LiLaTi2O6 (I-42m, no. 121), pressure: 3 GPa by PBE -> lattice constant a 5.391 Å, lattice constant c 7.780 Å, density 4.959 g/cm³, mean distance to the nearest neighbour 2.048 Å, shortest distance from Li to its first shell of neighbours 2.385 Å, longest distance from Li to its first shell of neighbours 2.695 Å
GeSi3C4 (R3m, no. 160) by LDA (remark: doubtful: it includes the strain energy of another functional's geometry) -> energy of formation 0.59 eV/atom